First-principles data

formula; space group; system; theory; remark; result
hexagonal Cu₁₀AlIn; P6̄2m; -2% biaxial strain in the (0001) plane; PET-OMat-S (machine-learned potential); -; "strain energy 8.037 meV atom⁻¹; average in-plane stress (σxx + σyy)/2 (tensile > 0) -5.305 GPa"
In2Al4As5P; P3m1; on the lattice of Ga2Al4As5P; r²SCAN; -; "second-order elastic constant C33 183.7 GPa; second-order elastic constant C44 29.66 GPa; Poisson's ratio (Voigt–Reuss–Hill average) 0.328; vL (polycrystal) 5.668 km/s; vt (polycrystal) 2.867 km/s; Debye temperature ΘD from the average sound velocity 339.4 K"
monoclinic Na₂Te₅; C2/m; -; GGA-PBEsol; -; average volume per atom 32 Å3/atom
monoclinic TaNb₂Mo₈; C2/m; -1% biaxial strain in the (001) plane; PET-OMat-S (machine-learned potential); -; "strain energy 3.398 meV atom⁻¹; average in-plane stress (σxx + σyy)/2 (tensile > 0) -3.283 GPa"
rhombohedral Cs₄RbCuSb₂; R3̄m; +1% uniaxial strain along [1-100]; HSE; doubtful; orientationally averaged effective hole mass (harmonic average) 0.932 mₑ
orthorhombic Fe₃Co₃Ni₂; Fmmm; -; SevenNet-l3i5 (machine-learned potential); -; ΔEf -0.1 eV per atom
Ti2IrPtNi2Ga2; P-4m2; on the lattice of Ti2IrPtNi2Al2; r²SCAN; -; electronic DOS in a window of about ±0.2 eV centered on the Fermi energy 0.770 states/eV per atom
HfZr5Se6; P-62m; -; r²SCAN; -; "second-order elastic constant C33 188.6 GPa; second-order elastic constant C44 63.78 GPa; Poisson's ratio (Voigt–Reuss–Hill average) 0.322; vL (polycrystal) 4.856 km/s; vt (polycrystal) 2.489 km/s; Debye temperature ΘD from the average sound velocity 293.5 K"
Ni2Ag2In5Bi; P3m1; at 1.5 GPa; LDA; -; average volume per atom 20 Å3/atom
IrCoZnGa; F-43m; -; PBEsol+DMFT; -; theoretical VBM–CBM gap 0.0 eV
monoclinic V₇Mo₂; C2/m; -; PET-OMat-S (machine-learned potential); -; minimum optical phonon frequency ω_min at the Γ point (imaginary modes negative) 74.91 cm-1
TiSiO4; Cmmm; on the lattice of GeSiO4; r²SCAN; -; "minimum optical phonon frequency ω_min at the Γ point (imaginary modes negative) 118.2 cm-1; ⟨ε∞⟩ 5.039; static refractive index n(0) averaged over directions 2.245"
monoclinic VPtSe₂Te₂; Cm; spins parallel; HSE06+D3(BJ); -; "electronic DOS in a window of about ±0.4 eV centered on the Fermi energy 0.204 states/eV per atom; DOS spin polarization near EF 11.09 %; maximum local spin moment 1.337 μ_B"
3R-Nb₂CS₂; -; -; rev-vdW-DF2; -; ΔEf -1.1 eV per atom
RuAgCo; P3m1; on the lattice of RuIrCo; r²SCAN; -; "electronic DOS in a window of about ±0.2 eV centered on the Fermi energy 0.760 states/eV per atom; DOS spin polarization near EF -19.22 %; maximum local spin moment 1.966 μ_B"
trigonal Mo₂SSe₃; P3m1; -; HSE06@PBE; -; theoretical minimum direct energy gap 1.573 eV
orthorhombic Ir₃Fe₃Cu₂; Cmmm; -2.4% biaxial strain in the (001) plane; PBEsol+DMFT; -; theoretical VBM–CBM gap 0.0 eV
Fe9Al8In4; P1; +0.75% biaxial strain in the (100) plane; GGA-PBEsol; -; magnetic moment per atom 0.8 μB/atom
hexagonal YHCl₂; P6₃/mmc; +0.5% uniaxial strain along [1-100]; rVV10; -; theoretical VBM–CBM gap 4.0 eV
orthorhombic Mn₂Co₃Si; Cmmm; -1.5% biaxial strain in the (001) plane; SevenNet-0 (machine-learned potential); -; average volume per atom 11 Å3/atom
FeP4; C2221; -; WC; doubtful: it includes the strain energy of another functional's geometry; ΔEf -0.5 eV per atom
monoclinic RbKS₅; Cm; -; MACE-MPA-0 (machine-learned potential); -; minimum optical phonon frequency ω_min at the Γ point (imaginary modes negative) 38.68 cm-1
orthorhombic In₃AlN₂Sb₂; Pmm2; -; r²SCAN; -; "density 6.056 g/cm³; mean nearest-neighbour distance 2.259 angstrom; a-axis lattice constant 3.450 angstrom; unit-cell parameter b 8.519 angstrom; c-axis lattice parameter 5.998 angstrom; avg. NN distance at the Sb site (4 neighbors) 2.822 angstrom"
triclinic C₇H₇IN₂Se; P1̄; at 2 GPa; r²SCAN-L; -; theoretical minimum direct energy gap 2.796 eV
cubic Pb₂ZrTiO₆ (lead zirconate titanate 50/50); Fm3̄m; -; r²SCAN; -; ΔEf -2.6 eV per atom
trigonal Pb₂Sn₄Se₅Te; P3m1; -; PET-OMAD-S (machine-learned potential); -; "isotropic shear modulus μ (Hill approximation) 22.96 GPa; Young's modulus (Voigt–Reuss–Hill average) 59.03 GPa; second-order elastic constant C11 75.28 GPa; second-order elastic constant C12 22.73 GPa; second-order elastic constant C13 38.91 GPa; second-order elastic constant C33 61.76 GPa"
monoclinic Sr₂RuCuZn₆; C2/m; +1% biaxial strain in the (001) plane; HSE; -; average volume per atom 21 Å3/atom
tetragonal Ta₂WGe₂; P4/mbm; +3% biaxial strain in the (001) plane, other dimensions held; mBEEF; -; electronic DOS in a window of about ±0.2 eV centered on the Fermi energy 0.587 states/eV per atom
C2H6N10S2; P-1; +1% biaxial strain in the (001) plane, other dimensions held; HSE06+BSE; -; "binding energy of the lowest Q = 0 exciton 1.368 eV; optical gap (lowest bright exciton) 2.156 eV"
orthorhombic Al₂NbVO₈; Pmma; +1.2% biaxial strain in the (001) plane; r²SCAN; -; average volume per atom 12 Å3/atom
orthorhombic Ni₂Co₇; Immm; +2% biaxial strain in the (100) plane, other dimensions held; GGA-PBEsol; -; "mean nearest-neighbour distance 2.445 angstrom; minimum first-shell coordination distance d_min of Co 2.445 angstrom; d_max from Co to its first coordination shell 2.524 angstrom"
tetragonal PbHgTe₂; P4/mmm; -; r²SCAN; -; theoretical VBM–CBM gap 0.0 eV